- AgAlP₂Se₆ [#5], mobile holes (h⁺): r²SCAN+SOC thermopower at room temperature for a doping level of 1e+18 cm⁻³ 457 μV/K, thermopower at room temperature for a doping level of 1e+19 cm⁻³ 264 μV/K, thermopower at room temperature for a doping level of 1e+20 cm⁻³ 115 μV/K, thermopower at room temperature for a doping level of 1e+21 cm⁻³ 80 μV/K
- Mg₂BN₂Br [#15], mobile holes (h⁺): r²SCAN+SOC thermopower at room temperature for a doping level of 1e+18 cm⁻³ 662 μV/K, thermopower at room temperature for a doping level of 1e+19 cm⁻³ 464 μV/K, thermopower at room temperature for a doping level of 1e+20 cm⁻³ 270 μV/K, thermopower at room temperature for a doping level of 1e+21 cm⁻³ 103 μV/K
- CdIn₂GeAs₄ [#121], electrons in the conduction band: r²SCAN+SOC (remark: The undoped crystal's own electrons and holes change the coefficient by 10 μV/K or more up to 10¹⁸ per cm³ at 600 K and up to 10¹⁸ at 900 K, and the second set's often at heavier doping and lower temperature too. Those values hang on the gap, and on giving electrons and holes the same relaxation time. r2SCAN usually makes a gap too narrow. HSE06 gives these bands a gap of 0.44 eV) thermopower at room temperature for a doping level of 1e+18 cm⁻³ -73 μV/K, thermopower at room temperature for a doping level of 1e+19 cm⁻³ -32 μV/K
- InGaAsP [#160], electrons in the conduction band: HSE06+SOC thermopower at room temperature for a doping level of 1e+18 cm⁻³ -189 μV/K, thermopower at room temperature for a doping level of 1e+19 cm⁻³ -64 μV/K, thermopower at room temperature for a doping level of 1e+20 cm⁻³ -30 μV/K
- YIrSi3 [I4mm], holes: r²SCAN+SOC (remark: The undoped crystal's own electrons and holes change the coefficient by 10 μV/K or more up to 10²¹ per cm³ at 300 K, up to 10²¹ at 600 K and up to 10²¹ at 900 K, and the second set's often at heavier doping and lower temperature too. Those values hang on the overlap, and on giving electrons and holes the same relaxation time. HSE06 gives these bands no gap) thermopower at room temperature for a doping level of 1e+18 cm⁻³ 2 μV/K, thermopower at room temperature for a doping level of 1e+19 cm⁻³ 2 μV/K, thermopower at room temperature for a doping level of 1e+20 cm⁻³ 2 μV/K, thermopower at room temperature for a doping level of 1e+21 cm⁻³ 2 μV/K
- SnB4O7 [Pmn21], holes: r²SCAN+SOC thermopower at room temperature for a doping level of 1e+18 cm⁻³ 561 μV/K, thermopower at room temperature for a doping level of 1e+19 cm⁻³ 365 μV/K, thermopower at room temperature for a doping level of 1e+20 cm⁻³ 182 μV/K, thermopower at room temperature for a doping level of 1e+21 cm⁻³ 63 μV/K
- Na₂CdCl₄ [#55], electrons in the conduction band: HSE06+SOC thermopower at room temperature for a doping level of 1e+18 cm⁻³ -380 μV/K, thermopower at room temperature for a doping level of 1e+19 cm⁻³ -192 μV/K, thermopower at room temperature for a doping level of 1e+20 cm⁻³ -58 μV/K
- CsSmS₂ [#194], electrons in the conduction band: HSE06 hybrid DFT thermopower at room temperature for a doping level of 1e+18 cm⁻³ -517 μV/K, thermopower at room temperature for a doping level of 1e+19 cm⁻³ -321 μV/K, thermopower at room temperature for a doping level of 1e+20 cm⁻³ -142 μV/K, thermopower at room temperature for a doping level of 1e+21 cm⁻³ -34 μV/K
- weberite-type Ag₂Te₂O₇, electrons in the conduction band: r²SCAN+SOC (remark: The undoped crystal's own electrons and holes change the coefficient by 10 μV/K or more up to 10²⁰ per cm³ at 300 K, up to 10²⁰ at 600 K and up to 10²⁰ at 900 K, and the second set's often at heavier doping and lower temperature too. Those values hang on the overlap, and on giving electrons and holes the same relaxation time. r2SCAN can close a real gap. HSE06 gives these bands a gap of 0.65 eV) thermopower at room temperature for a doping level of 1e+18 cm⁻³ -67 μV/K, thermopower at room temperature for a doping level of 1e+19 cm⁻³ -68 μV/K, thermopower at room temperature for a doping level of 1e+20 cm⁻³ -74 μV/K, thermopower at room temperature for a doping level of 1e+21 cm⁻³ -18 μV/K
- Y₂O₂(CN₂) [#164], mobile holes (h⁺): HSE06+SOC thermopower at room temperature for a doping level of 1e+18 cm⁻³ 732 μV/K, thermopower at room temperature for a doping level of 1e+19 cm⁻³ 534 μV/K, thermopower at room temperature for a doping level of 1e+20 cm⁻³ 335 μV/K, thermopower at room temperature for a doping level of 1e+21 cm⁻³ 141 μV/K
- SrCa₃Sn₄O₁₂ [#6], electrons in the conduction band: HSE06+SOC thermopower at room temperature for a doping level of 1e+18 cm⁻³ -369 μV/K, thermopower at room temperature for a doping level of 1e+19 cm⁻³ -182 μV/K, thermopower at room temperature for a doping level of 1e+20 cm⁻³ -54 μV/K
- As₂TeSe₂ [#160], electrons in the conduction band: r²SCAN+SOC (remark: The undoped crystal's own electrons and holes change the coefficient by 10 μV/K or more up to 10¹⁸ per cm³ at 600 K and up to 10¹⁹ at 900 K, and the second set's often at heavier doping and lower temperature too. Those values hang on the gap, and on giving electrons and holes the same relaxation time. r2SCAN usually makes a gap too narrow. HSE06 gives these bands a gap of 0.69 eV) thermopower at room temperature for a doping level of 1e+18 cm⁻³ -363 μV/K, thermopower at room temperature for a doping level of 1e+19 cm⁻³ -208 μV/K, thermopower at room temperature for a doping level of 1e+20 cm⁻³ -97 μV/K, thermopower at room temperature for a doping level of 1e+21 cm⁻³ -49 μV/K